formula & case & method & remark & ²H C_Q [MHz] & asymmetry parameter of the nuclear quadrupole interaction \\
\hline
amorphous InGaZnO$_{4}$ with a low mass density of 5.24 g cm⁻³ & H atom (neighbours Zn at 1.79 Å (which has 3 O), In at 1.94 Å (5 O); nearest O at 2.73 and 2.86 Å) at an O vacancy holding one H (charge +1; as H on metal; the missing O was bonded to 1 In, 1 Ga and 1 Zn; nearest metals Zn at 1.8 Å, In at 2.0 Å, Ga at 2.8 Å, Zn at 3.0 Å and Zn at 3.3 Å) & LAK on r²SCAN geometries & such values missed their lab check, which had only other elements; a learned potential made the glass; the structure isn't a minimum in HSE06 & 0.057 & 0.11 \\